Simulation summary

* dissociation of adsorbed SiHOC(CH3)(CHC(CH3)(O)) into acac* and SiH* on Ru(0001), acac: acetylacetonate: harmonic transition-state theory on optB88-vdW//rev-vdW-DF2 (remark: the same calculation in rev-vdW-DF2 missed its lab check on barriers) log10 of the forward rate constant in s⁻¹ (200 °C) 8.8, log10 of the forward rate constant in s⁻¹ (300 °C) 9.6, log10 of the forward rate constant in s⁻¹ (400 °C) 10.2, log10 of the backward rate constant in s⁻¹ (300 °C, per site at unit coverages) 9.4
* reaction TiCl4* + Si* → TiCl3* + SiCl* on Si-terminated C49-TiSi2(021) (axes a < c < b): harmonic transition-state theory on optB88-vdW//rev-vdW-DF2 (remark: the same calculation in rev-vdW-DF2 missed its lab check on barriers; the barrier may be too low, as DFT didn't follow the whole path; DFT didn't follow the whole path) log10 of the forward rate constant in s⁻¹ (200 °C, per site at unit coverages) 7.4, log10 of the forward rate constant in s⁻¹ (300 °C, per site at unit coverages) 8.1, log10 of the forward rate constant in s⁻¹ (400 °C, per site at unit coverages) 8.6